Calculated properties

[r2SCAN] 4H-silicon carbide, substitutional magnesium impurity at the silicon site neighboring a carbon vacancy, polytype 4H, defect charge 0, positions: C (4-fold Si coordination, 1.88-1.90 Å) and Si (4-fold C coordination, 1.88-1.89 Å) (remark: such values missed their lab check; the frozen core may make Si's shifts 10 to 20% too large): Si 2p binding-energy shift from the defect-free crystal in the initial-state approximation (average of 3 atoms 2.4 Å from the defect center) = 0.71 eV, Si 2p binding-energy shift from the defect-free crystal in the initial-state approximation (average of 2 atoms 3.2 Å from the defect center) = -0.30 eV